Q: What does r²SCAN+D3(BJ)-ATM+SOC give for a neutral Li interstitial defect (Li_i) in HfNbPtS6 (P3m1) (36-atom cell, from the pure elements) (remark: doubtful: it includes the strain energy of another functional's geometry)?
A: The defect formation enthalpy ΔH_f is -2.04 eV.

Task: estimate the BEEF-vdW result for a (100)-oriented CuGe2PdSr surface (I-4m2) (6.5 Å film) (remark: doubtful: it includes the strain energy of another functional's geometry).
Answer: surface energy γ 0.92 J m⁻²

Task: estimate the AM05 result for Co4Fe6NiPd (P4mm).
Answer: density of states N(E) averaged over approximately E_F ± 0.4 eV 0.959 states/eV per atom, spin polarization ratio near the Fermi energy -66.26 % and highest spin magnetic moment among all atomic sites 2.803 μB

Q: What does mBEEF give for Au2Nb (P6/mmm)?
A: The density of states N(E) averaged over approximately E_F ± 0.4 eV is 0.342 states/eV per atom.

Q: What does PBEsol give for a neutral Pt-on-P antisite (Pt_P) (4-fold site) in Ca2P3Pt7Sc (I-4m2) (26-atom cell, from the pure elements)?
A: The defect formation enthalpy ΔH_f is 3.29 eV.

Task: estimate the PBEsol result for Ge3Si2C (I-4m2).
Answer: Debye characteristic temperature from elastic data 478.8 K

Q: What does LDA give for the (010) surface of Ag5Cu4 (Fmm2) (11.8 Å film)?
A: The density of states N(E) averaged over approximately E_F ± 0.2 eV is 0.322 states/eV per atom.

Q: What does r²SCAN give for Al2Ga3InN6 (P3m1)?
A: The calculated largest energy gap near the Fermi level is 1.352 eV and the calculated occupied-unoccupied gap is 1.352 eV.

Task: estimate the r²SCAN result for substitutional Li on the Zn site (Li_Zn) (site 3 of 3) in CdTe6Zn5 (P-4m2) (1 in 10).
Answer: unit-cell edge length a 4.346 Å, c 18.86 Å, average distance from the dopant site to its 4 nearest neighbors 2.709 Å and ΔV_atom/V_atom 0.123 %

Q: What does PBEsol+DMFT give for a neutral vacancy on the Ir sublattice (V_Ir) (site 1 of 3) in Ir4MnSi3Y2 (P-4m2) (30-atom cell) (remark: not the ground state)?
A: The long-time d-shell moment in the paramagnet (maximum over sites) is 3.352 μB and the max. d-shell μ_inst is 3.565 μB.

Q: What does PBEsol give for the (001) surface of TiSnS4 (P21/c) (9.1 Å film)?
A: The ionization potential is 5.25 eV.

Q: What does PBEsol give for the (11-20) surface of MgCo4Ga3 (R-3m) (4.0 Å film)?
A: The mean distance to the closest neighbouring atom is 2.431 Å, the slab thickness between the outermost nuclei is 3.450 Å and the minimum atomic pair distance r_min is 2.369 Å.

Q: What does PET-OMAD-S+D3(BJ) (machine-learned potential) give for MoSe4Te2W2 (Cm)?
A: The B_0 is 72 GPa.

Q: What does vdW-DF2 give for Ni substituting for Pd (next to 1 Te) in Pd13Te3 (Fd-3m) (1 in 26) (remark: doubtful: it includes the strain energy of another functional's geometry)?
A: The substitution energy is 0.44 eV.

Task: estimate the PBEsol result for substitutional Zr on the Hf site (Zr_Hf) in Al4C6Hf2Nb (R-3m) (1 in 8).
Answer: substitution energy 0.09 eV

Task: estimate the PET-OMat-S (machine-learned potential) result for Ag3Cu (R-3m).
Answer: wavenumber of the lowest-lying optical phonon at the Brillouin zone centre (negative if imaginary) 50.33 cm^-1